First-principles data

| crystal | case | functional | remark | Cl–Ta bond length to the surface [angstrom] | vertical distance above the highest heavy atom of the adsorbate-free surface [angstrom] |
|---|---|---|---|---|---|
| clean c-TaN(100) with a distorted structure | Cl atom (bonded to Ta of the surface) of the adsorbed product of the step MoO2Cl2 → MoO2Cl* + Cl*, adsorption density 0.65 nm⁻² | r²SCAN+rVV10 | the thin slab distorts; the surface is metastable, as it has a lower form; the program warned about the relaxation's electronic state; the product may have lower forms | 2.37 | 1.8 |